DFT results

- orthorhombic C2 Ge2 Si1 in Ima2: DFT-PBEsol DOS near EF (about ±0.2 eV) 0.340 states/eV per atom
- monoclinic Au1 H2 Na1 S2 in Pm: DFT (r2SCAN) a-axis lattice constant 3.853 Å, cell length b 4.391 Å, c lattice constant 6.186 Å, D_calc 4.541 g/cm3, average nearest-neighbor distance ⟨dNN⟩ 1.751 Å, β angle of the conventional unit cell 91.24 °
- monoclinic Mn2 S4 V1 in C2/m: PBEsol+SOC DOS near EF (about ±0.2 eV) 0.747 states/eV per atom, largest atomic spin magnetic moment 2.108 μB, highest atom-resolved orbital moment mL in absolute value 0.026 μB
- triclinic Ca1 La3 Pt2 Si2 in P-1: vdW-DF3-opt1 DOS near EF (about ±0.4 eV) 0.775 states/eV per atom